Simulation summary

Within HSE12s, MoIr3 (P63/mmc) (remark: doubtful) is found to have a density of states within about 0.2 eV of the Fermi level of 0.421 states/eV per atom.